crystal	symmetry	case	functional	remark	defect formation energy [eV]
La4SbTe7	P-4m2	neutral v(Te) defect (site 3 of 5), 24-atom supercell, referenced to the pure elements	HSE06 hybrid DFT	doubtful: it includes the strain energy of another functional's geometry	0.20
MgPt2In	I4/mmm	neutral Pt(Mg) defect, 32-atom supercell, referenced to the pure elements	PET-MAD-S 1.6 (machine-learned potential)	-	1.11
Zr4Co7Ge3Si3	R3m	neutral Si(Co) defect (6-fold site), 34-atom supercell, referenced to the pure elements	optPBE-vdW	doubtful: it includes the strain energy of another functional's geometry	3.22
Sc2In3AlN6	Pmm2	neutral Sc(In) defect (site 3 of 3), 48-atom supercell, referenced to the pure elements	r2SCAN meta-GGA	-	-4.78
HfRu3C	Pm-3m	neutral Hf(Ru) defect, 40-atom supercell, referenced to the pure elements	TM	doubtful: it includes the strain energy of another functional's geometry	1.04
MgSc3Au2	P4/mmm	neutral v(Sc) defect (13-fold site), 54-atom supercell, referenced to the pure elements	r2SCAN meta-GGA	-	1.38
IrPt7	Fm-3m	neutral v(Pt) defect (next to 2 Ir and 10 Pt), Ir-rich limit, 32-atom supercell	SevenNet-l3i5 (machine-learned potential)	-	0.83
MgCo2BiO6	R3	neutral Co vacancy (site 1 of 2), 40-atom cell, from the pure elements	r²SCAN+rVV10	-	3.30
Sr2Ti2O5	P4/mmm	neutral Sr vacancy (8-fold site), 36-atom cell, from the pure elements	r2SCAN meta-GGA	-	3.55
Cu6SnO8	Fm-3m	neutral Sn(i) defect, 30-atom supercell, referenced to the pure elements	DFT (PBEsol)	-	0.77
Sc6InN7	R-3	neutral O(i) defect, 28-atom supercell, referenced to the pure elements	DFT (PBEsol)	-	0.97
Ga6AlAs7	R3	neutral v(As) defect (site 1 of 3), 42-atom supercell, referenced to the pure elements	DFT (PBEsol)	doubtful	3.27
Au3InSbBi	P21/m	neutral Sb vacancy, 24-atom cell, from the pure elements	DFT (PBEsol)	-	0.80
HfWTi2O8	C2/m	neutral W(Ti) defect, 36-atom supercell, referenced to the pure elements	r²SCAN+D3(BJ)	-	4.44
ScSi2NbO8	I-4	neutral F(i) defect, 48-atom supercell, referenced to the pure elements	BEEF-vdW	doubtful: it includes the strain energy of another functional's geometry	2.26
Ba2Sr7	P-31m	neutral Ba(Sr) defect (next to 6 Ba and 6 Sr), Ba-rich limit, 27-atom supercell	r²SCAN+D3(BJ)	-	0.10
Sr3Ta2TiO9	P-3m1	neutral Ti(Sr) defect (site 2 of 2), 45-atom supercell, referenced to the pure elements	HSE06 hybrid DFT	doubtful: it includes the strain energy of another functional's geometry	3.33
Zr2CrIr2CuAl2	P-4m2	neutral Cu(Ir) defect (site 1 of 2), 32-atom supercell, referenced to the pure elements	r2SCAN meta-GGA	-	2.10
LaAu4AgGa2	R-3m	neutral Ga(Ag) defect, 32-atom supercell, referenced to the pure elements	HSE06 hybrid DFT	doubtful: it includes the strain energy of another functional's geometry	-0.40
Ag7Cu	P-1	neutral Ag vacancy (site 4 of 4), 24-atom cell, Cu-rich	DFT (PBEsol)	-	1.07
Ti3Pd4	R-3	neutral Pd vacancy (14-fold site), 28-atom cell, Ti-rich	HSE06 hybrid DFT	doubtful: it includes the strain energy of another functional's geometry	0.74
Pt5AlSn	P4/mmm	neutral H interstitial, 28-atom cell, from the pure elements	r2SCAN meta-GGA	-	0.01
BiSb5Se6Te3	P1	neutral Sb-on-Te antisite (next to 2 Bi and 4 Sb), 30-atom cell, from the pure elements	rVV10	-	0.98
Al4P3As	Pmm2	neutral As(P) defect (site 1 of 2), 32-atom supercell, referenced to the pure elements	SevenNet-l3i5 (machine-learned potential)	-	0.28